Calculated properties

compound, space group, functional, volume [Å³ per atom]
KScHf3N5 (potassium scandium hafnium nitride), R3m, r²SCAN, 12.9